First-principles data

| Formula | Symmetry | Case | experiment | Method | Result |
|---|---|---|---|---|---|
| Bi₂Te₃ | - | P_Te center (6-fold site) in a sheet, 1 in 21 | - | GGA-PBE | lattice parameter along the a axis 4.399 Å; thickness t measured between outermost atomic centres 7.630 Å; average distance from the impurity site to the 6 nearest atoms 3.034 Å; relative change in area per atom -1.097 % |
| Ga3Al3PSb5 | P3m1 | Zn substituting for Al (site 2 of 3), 1 in 9 | - | DFT-LDA | lattice parameter along the a axis 4.226 Å; unit-cell edge length c 20.74 Å; average distance from the impurity site to the 4 nearest atoms 2.562 Å; volume change per atom -0.589 % |
| ordered Cd₀.₅Hg₀.₅Br₂ | P4̄m2 | Ag_Cd center, under +2% of biaxial strain in the (001) plane, 1 in 4 | - | PBE+D3(BJ) | lattice parameter along the a axis 4.257 Å; unit-cell edge length c 10.91 Å; average distance from the impurity site to the 4 nearest atoms 2.632 Å; volume change per atom -1.216 % |
| ordered Hf₀.₂₅Zr₀.₇₅O₂ | I4̄2m | Bi_Zr center (site 1 of 2), 8.33% Bi | - | GGA-PBE | lattice parameter along the a axis 5.133 Å; unit-cell edge length c 10.61 Å; average distance from the impurity site to the 4 nearest atoms 2.211 Å; volume change per atom 1.563 % |
| Bi₂S₃ | R3̄m | - | Bi2S3 (orthorhombic, Pnma): density = 6.81 g/cm³ | PBE+D3(BJ) | lattice parameter along the a axis 4.011 Å; unit-cell edge length c 27.35 Å; calculated density 6.722 g/cm³; average distance from each atom to its closest neighbor 2.777 Å; average spacing between adjacent layers 9.116 Å |
| ZrHfS₂Te₂ | Pm | - | - | PBE+D3(BJ) | lattice parameter along the a axis 6.227 Å; unit cell dimension b 3.742 Å; unit-cell edge length c 6.492 Å; calculated density 6.464 g/cm³; average distance from each atom to its closest neighbor 2.647 Å; lattice angle β of the conventional cell 90.05 ° |
| ordered Hf₀.₅Zr₀.₅O₂ | P4̄m2 | F_O center (next to 2 Hf), 1 in 16 | - | GGA-PBE | lattice parameter along the a axis 3.626 Å; unit-cell edge length c 5.251 Å; average distance from the impurity site to the 2 nearest atoms 2.143 Å; volume change per atom 0.572 % |
| Al₆WNb | Cmmm | - | - | GGA-PBEsol | lattice parameter along the a axis 5.382 Å; unit cell dimension b 8.425 Å; unit-cell edge length c 5.386 Å |
| TiGeSb | - | (100) film, about 7 Å thick | - | GGA-PBEsol | lattice parameter along the a axis 3.673 Å; unit cell dimension b 8.139 Å; average distance from each atom to its closest neighbor 2.677 Å; thickness t measured between outermost atomic centres 5.594 Å |
| YScGaN3 | P3m1 | - | - | GGA-PBE | lattice parameter along the a axis 3.268 Å; unit-cell edge length c 7.777 Å |
| TeS₃ | Im3̄m | - | - | GGA-PBE | lattice parameter along the a axis 5.519 Å; calculated density 4.421 g/cm³; average distance from each atom to its closest neighbor 2.759 Å; shortest interatomic distance 2.759 Å |
| ordered GaAs₀.₅Sb₀.₅ | P3m1 | - | - | GGA-PBE | lattice parameter along the a axis 4.221 Å; unit-cell edge length c 6.958 Å; calculated density 5.199 g/cm³; average distance from each atom to its closest neighbor 2.546 Å; shortest interatomic distance 2.499 Å |